First-principles data

According to HSE06 (partly with r2SCAN force constants) + T-matrix and Boltzmann transport, Rh replacing Mg (RhMg) in cubic magnesia [Fm3̄m, no. 225] (charge state +1, free-carrier scattering neglected, defect concentration 1 × 10²⁰ cm⁻³) (remark: the same calculation in r2SCAN missed its lab check on dopants that give free carriers; the defect's scattering is probably a little low) has a mean phonon scattering rate at 2 THz due solely to defect-induced IFC changes of 0.069 ns⁻¹, a mean phonon scattering rate at 3 THz due solely to defect-induced IFC changes of 0.27 ns⁻¹, a mean phonon scattering rate at 4 THz due solely to defect-induced IFC changes of 0.77 ns⁻¹, a mean phonon scattering rate at 6 THz due solely to defect-induced IFC changes of 4.1 ns⁻¹, a mean phonon scattering rate at 8 THz due solely to defect-induced IFC changes of 19 ns⁻¹ and a mean phonon scattering rate at 12 THz due solely to defect-induced IFC changes of 93 ns⁻¹.
According to r2SCAN + a Boltzmann size-effect model, L10 GaTi (J ⟂ [010] within the (100) surface plane, single crystal, Fuchs-Sondheimer-type diffuse surfaces with p = 0) (remark: not checked against measurements; its bulk resistivity comes from a calculation that missed its lab check) has a 295 K resistivity of a square nanowire, 5 nm × 5 nm cross-section of 52.0 μΩ·cm, a 295 K resistivity of a square nanowire, 10 nm × 10 nm cross-section of 38.5 μΩ·cm and a 295 K resistivity of a square nanowire, 20 nm × 20 nm cross-section of 31.4 μΩ·cm.
At the RPBE level, the (1 0 11)[010] symmetric tilt boundary of C11b-MoSi₂ (remark: not checked against measurements) shows a work of separation per unit area of 2.73 J m-2.
According to r2SCAN+rVV10, wz-AlN:Be,Zr with 16.7% Be and 16.7% Zr as percentages of all cation sites (fully relaxed, single Al₃₂Be₈Zr₈N₄₈ SQS) (remark: this method missed its lab check) has an ε∞ perpendicular to c of 5.06 and a high-frequency relative permittivity ε∞ along c of 5.25.
At the r2SCAN ΔSCF on r2SCAN+rVV10 geometries level, an N atom (in C6H18N3Sn; bonded to 2 C and Sn) of reacted Sn(NMe2)4 (split into C6H18N3Sn (on Ti) and C2H6N (on Ti)) on clean TiN(100) surface (surface concentration Γ = 0.86 nm⁻²) (remark: its lab check passed, but had no case like this; other products may be lower; the hole is probably overscreened in this small cell; a charge-transfer final state, so the main line may lie higher) shows a N 1s binding energy (referenced to the Fermi level, calibrated to one measured line) of 398.53 eV, an EB(N 1s) − EB(substrate N 1s) of 1.31 eV and a relaxation contribution to the N 1s chemical shift with respect to the substrate peak of 1.63 eV.
According to DFT-PBEsol, Hf₀.₅Zr₀.₅O₂:Ga,Ta (12.5 and 12.5 cat%, respectively) in the monoclinic P21/c phase (fully relaxed, single Hf₁₂Zr₁₂Ga₄Ta₄O₆₄ SQS) (remark: not checked against measurements) has a shortest axis of the pseudocubic unit cell of 5.067 Å, an intermediate axis length of the pseudocubic unit cell of 5.111 Å and a longest pseudocubic axis of 5.285 Å.
At the RPBE//rev-vdW-DF2 level, atomic F on Ir(211) (remark: the same calculation in rev-vdW-DF2 missed its lab check) shows an energy of adsorption (negative = exothermic) of -3.79 eV and a ΔEf [HF(g)/H₂(g) reference] of -0.10 eV.
At the r2SCAN+rVV10 level, a free-standing (101) film of 6 cation layers cut from polar orthorhombic (Pca21) Hf0.5Zr0.5O2 (polar axis c, Hf and Zr in alternate planes, with 1 × (OH⁻ added on the positive face and H⁺ added on the negative face) per 37 Å² cell) (remark: not checked against measurements) shows a Δd_1,2/d_bulk (cation layers counted from the positive-polarization face) of -9.8 %, a Δd_2,3/d_bulk (cation layers counted from the positive-polarization face) of 2.0 %, a Δd_3,4/d_bulk (cation layers counted from the positive-polarization face) of -1.0 %, a Δd_4,5/d_bulk (cation layers counted from the positive-polarization face) of 4.7 % and a Δd_5,6/d_bulk (cation layers counted from the positive-polarization face) of -10.7 %.
According to HSE06-D3(BJ)//r2SCAN+rVV10, the reaction H2(g) + Cl* → H* + HCl(g) (exchange with a surface group; the two bonds swap partners) at a surface Sn atom next to Ge on chlorine-terminated Ge(001)-2×1 surface (2.56 nm² slab cell) (remark: not checked against measurements) has a transition-state energy relative to the adsorbed state of 1.71 eV, a transition state energy with respect to the isolated reactants of 1.65 eV, a reverse activation barrier measured from the adsorbed final state of 1.20 eV and an Ea,overall incl. desorption (largest energy increase from any state to a later one) of 1.71 eV.
According to PBEsol (partly with r2SCAN force constants) + T-matrix and Boltzmann transport, Cr on B's site in BN [F-43m] (charge +1, 2 unpaired electrons, no free-carrier scattering, 1e20 defects/cm³) (remark: the same calculation in r2SCAN missed its lab check on dopants that give free carriers; leaves out scattering by the defect's spin or reorientation; from a small supercell, whose images affect the defect strongly) has a lattice thermal conductivity at 300 K with defect scattering from the mass difference only of 400 W/m·K.
According to a mean-field microkinetic model on rev-vdW-DF2 (worse than guessing on published processes), thermal ALD of NiAl on Al/Ni-terminated NiAl(110) from Ni(CO)4, then AlI3, then H2 (doses: 10 Pa for 2 s then 100 Pa for 10 s then 100 Pa for 10 s, with 5 s purges) (remark: this model missed its lab check; growth from the precursor alone may be false; the model has no sink for the precursor's carbon, so any that stays limits growth; unlimited, CVD-like growth from an endless supply of gas, off the film's composition, with solid C favoured) has a net Al deposition per ALD cycle at 100 °C of 0.00 atoms/nm², a net Ni deposition per ALD cycle at 100 °C of 4.4 atoms/nm², a net Al deposition per ALD cycle at 200 °C of 0.048 atoms/nm² and a net Ni deposition per ALD cycle at 200 °C of 580 atoms/nm².
At the HSE06 on r2SCAN geometries level, a Ga atom (bonded to 5 O; 3.64 Å from the defect) at interstitial H (charge -1; as a hydroxyl; nearest metals Zn at 2.5 Å, In at 2.7 Å, In at 2.7 Å, In at 2.9 Å and Ga at 3.1 Å) in amorphous In-Ga-Zn oxide (In:Ga:Zn = 4:2:3) (remark: such values missed their lab check; a learned potential made the glass; it may ionize in a larger cell; metals trap two of the electrons, and in HSE06 such forms are almost never as stable as charge +1; the sign means little, as η is near 1) shows a ⁷¹Ga quadrupole coupling C_Q (eQV_zz/h) of -11.9 MHz.
At the PBEsol ΔSCF on r2SCAN geometries level, Hf on In's site next to Mg on Zn's site in InGaZnO4 [P2/m] (Ga and Zn ordered in rows, charge +1, on the In site with 6 O at 2.17 to 2.23 Å, atom: Hf with 7 O at 2.07 to 2.33 Å, part of the defect) (remark: such values missed their lab check, which had only other elements; the frozen core may make Hf's shifts 10 to 20% too large) shows a Hf 4f core-level binding energy shift relative to substitutional Hf on the Ga site in charge state +1 of 0.36 eV.
At the DFT (r2SCAN) level, an O atom (bonded to 1 In and 2 Ga; 2.94 Å from the defect) at an O vacancy (charge +2; the missing O was bonded to 3 Ga; nearest metals Ga at 1.8 Å, Ga at 2.1 Å, Ga at 2.3 Å, In at 2.8 Å and Ga at 3.3 Å) in a-In–Ga–Zn–O with cation ratio In:Ga:Zn = 1:4:1 (remark: such values missed their lab check; a learned potential made the glass; includes a lasting rearrangement of the glass) shows a ¹⁷O C_Q of 5.93 MHz and an EFG tensor asymmetry of 0.31.
At the DFT (r2SCAN) level, the Σ31 (51-60) twin boundary in WC-type TaN (remark: a lower structure may exist) shows a site-to-nucleus distance of the largest interstitial site of 2.23 Å.
According to hybrid DFT (HSE06), the complex of a regular Si–Si bond and added H close to the Si(001)–SiO₂ interface (structural model 2) (1.9 Å deep in Si, measured from interface 1) (remark: one site in one model; the passivant doesn't stay bonded at the defect; the defect moves or rebonds away from this site; includes a wider rearrangement of the stack; this method missed its lab check) has an ε(+1/0) − E_VBM, Si of 0.67 eV and an ε(0/-1) − E_VBM, Si of 0.96 eV.
According to DFT (r2SCAN), hexagonal tungsten monocarbide [P6̄m2, no. 187] (structure type WC, tensile axis ∥ [101̄0], other σij = 0) has a minimum phonon frequency over q-points commensurate with a small supercell at a tensile strain of 20% (excluding acoustic modes at Γ, imaginary given as negative) of 2.48 THz.
According to r2SCAN-D4//ωB97X-D3(BJ), neutral loss of OH on electron ionization of gaseous MgI(OH) (products: MgI⁺ + OH + 2 e⁻) (remark: not checked against measurements) has a 0 K thermochemical threshold energy of 11.94 eV.
According to B2GP-PLYP-D3(BJ)//ωB97X-D3(BJ), the gas-phase dissociative ionization e⁻ + BH2(OEt) → BH(OEt)⁺ + H + 2 e⁻ (remark: not checked against measurements) has a 0 K thermochemical threshold energy of 10.44 eV.
According to r2SCAN+rVV10 with spin–orbit coupling, a single S-for-Mo substitution in a freestanding 2H-MoS₂ monolayer strained in plane to εxx = εyy = −2% (remark: such values missed their lab check) has a (1-/2-) defect level above the top of the valence band of 2.40 eV, a (1-/2-) defect level below the bottom of the conduction band of -0.48 eV and a (-1/-2) charge transition level relative to the vacuum level of -3.63 eV.
At the B2GP-PLYP-D3(BJ)//ωB97X-D3(BJ) level, dissociative attachment of a free electron to an isolated SiS molecule producing Si and S⁻ (remark: not checked against measurements) shows a 0 K thermochemical threshold energy of 4.18 eV.
At the scalar-relativistic PBE0 level, the Ca–Ag pair (neutral atoms, isolated) (lowest-energy electronic solution found, head-on encounter, energy as ECM) (remark: not checked against measurements) shows a minimum interatomic separation R_min in a collision at 1 eV of 2.055 Å, a minimum interatomic separation R_min in a collision at 3 eV of 1.879 Å, a minimum interatomic separation R_min in a collision at 10 eV of 1.609 Å, a minimum interatomic separation R_min in a collision at 30 eV of 1.342 Å, a minimum interatomic separation R_min in a collision at 100 eV of 1.053 Å and a minimum interatomic separation R_min in a collision at 300 eV of 0.815 Å.
At the TASK on r2SCAN geometries level, β-Ga2O3 (C2/m) with Cl on 1.11% of the O sites (6.3×10²⁰ cm⁻³) (periodic array of neutral dopants, site beside 3 Ga (1 of them tetrahedral), at the undoped r2SCAN lattice, no spin-orbit coupling) (remark: not checked against measurements) shows an EF relative to the CB edge (undoped host, rigid bands, equal number of added electrons) of 0.773 eV and a g(EF) of the undoped host in the rigid-band model at equal electron concentration of 1.4e+21 per eV per cm³.
At the r2SCAN + T-matrix and Boltzmann transport level, Au replacing C (AuC) in 4H-carborundum (4H structure, h site of the C sublattice, defect charge +1, 1 × 10^20 defects per cm³, scattering by free carriers omitted, mean over directions) (remark: this method missed its lab check on dopants that give free carriers; the defect's scattering is probably a little low) shows a decrease in the lattice contribution to the thermal conductivity at 300 K of 82 % and a defect contribution to the thermal resistivity at 300 K of 10 m K/kW.